{"formula": "wurtzite gallium nitride", "case": "defect pair of the nitrogen self-interstitial and iron on the gallium site, charge -1, spin 3/2, about Cs symmetry, nucleus: Ga with 4 N at 1.92 to 1.96 Å, 3.06 Å from the atom with the most spin, mean of 2 alike", "xc": "HSE06", "remark": "the isotropic part lacks core polarization", "isotropic ⁶⁹Ga hyperfine coupling a [MHz]": 7.77, "axial ⁶⁹Ga hyperfine coupling b (A∥ = a + 2b) [MHz]": 0.87}